First-principles data

Formula; Space group; Case; expt.; Functional; Remark; Result
YTa2NbO6; Cm; -; -; r2SCAN; -; mean atomic volume 12.8 Å³/atom
W3S4; R-3; -; -; r2SCAN; -; bulk modulus B_0 75 GPa
AuSbTe; C2/c; temperature: 600, bands: hse06, carriers: electrons, doping: 19; -; strained cells' levels (r2SCAN, without spin-orbit coupling); -; CBM deformation potential E_def 1.8 eV
AlSi8As; R3m; -; -; r2SCAN; -; net magnetic moment μ 0.00 μ_B/atom
SiSeS; Pmmn; carriers: electrons; -; full matrix elements in PBEsol, on HSE06's bands; -; mobility of electrons from a full-matrix-element calculation 210 cm²/Vs
FeSi2; Cmce; -; thermal conductivity 4 W/(m K) (β, 300 K, lattice part); Boltzmann equation in r2SCAN; -; "r2SCAN BTE coherent share of κ_lat at 300 K 3.00 %; highest-to-lowest directional ratio of lattice thermal conductivity κ_l at 300 K obtained by solving the BTE with r2SCAN force constants 1.02; minimum principal component of κ_ph(300 K) from the BTE at the r²SCAN level 26.59 W m⁻¹ K⁻¹; mean relative phonon linewidth at 300 K (BTE, r2SCAN) 0.30 %; average κ_L at 300 K (BTE, r2SCAN) 26.91 W m⁻¹ K⁻¹"
HfBeSi; P63/mmc; (11-24) facet; -; r2SCAN; -; work function 4.34 eV
InSiTe3; R-3; -; -; HSE06+D3; -; calculated energy gap 1.18 eV
germanium(II) selenide (GeSe); Pmc21; carriers: electrons; -; HSE06 with spin-orbit coupling where it matters, at 300 K; -; HSE06 electron DOS mass 0.39 m0
NiGe5As4; I-4; -; -; HSE06; -; E_form -0.04 eV/atom
ZrTiTa4O8N4; P-1; -; -; r2SCANh; without LO-TO splitting; ω_max(Γ) 841 cm^-1
Cd2Te3Br4; P-3m1; -; -; Meep, on r2SCAN+D4 with the gap of HSE06; -; "extinction ratio of the wire grid at 193 nm 18.3 dB; optical transmission through the wire-grid polarizer (WGP) at 193 nm 31 %"